Calculated properties

* BaGa2Ge2O8 in C2/c: r2SCAN D_calc 4.44 g/cc, energy above the convex hull of competing phases 16 meV atom⁻¹, atomization energy per atom 5.14 eV atom⁻¹
* LuNi5Sn in Pnma: r²SCAN+rVV10 (remark: the magnetic order is undecided) magnetic moment per atom 0.16 μB per atom
* AgCu2SbTe4 in I-42m: r2SCAN enthalpy of formation -0.08 eV atom⁻¹
* MgGaVO4 in P4122: r²SCAN+U enthalpy of formation -2.60 eV atom⁻¹
* Ti2AlSi3 in Amm2: r2SCAN mean surface energy of the equilibrium morphology 1.78 J/m^2, dominant facet family's share of the equilibrium crystal shape (ECS) area 34.5 %, flatness of the crystal's equilibrium form 1.05, Wulff shape elongation 1.1, sphericity Ψ of the equilibrium particle shape 0.95, formation energy of a 5-nanometer particle -0.348 eV atom⁻¹
* La3Ni4Si4 in Immm: r2SCAN D_calc 6.24 g/cc, energy above the convex hull of competing phases 11 meV atom⁻¹, atomization energy per atom 5.21 eV atom⁻¹, DOS at EF 0.78 per eV per atom
* Y2AlSi2 in Immm: r2SCAN bulk modulus B 92 GPa
* Ag2HgSnTeS3 in Cm, interstitial Cu: the study of a defect (r²SCAN+rVV10, against HSE06's band edges) defect formation energy E_f (EF at midgap, most favorable chemical potentials) 0.60 eV, interstitial E_f at EF = Eg/2 (elemental chemical potential) 0.24 eV
* NaInCl4 in C2/m, neutral Na vacancy: r²SCAN+rVV10 with the RPA's correction Na vacancy formation energy with RPA correction 5.80 eV
* CuV(PO4)2 in P21/m: r²SCAN+U enthalpy of formation -2.19 eV atom⁻¹
* Zn5Te4Se in P3m1, interstitial Cl: r2SCAN ΔV on adding one Cl atom 20.3 Å³, ΔM_tot of the cell on adding one Cl atom 0.00 μB
* ScTaC2 in R-3m, neutral C vacancy, C-rich: r2SCAN defect formation enthalpy ΔHf 0.62 eV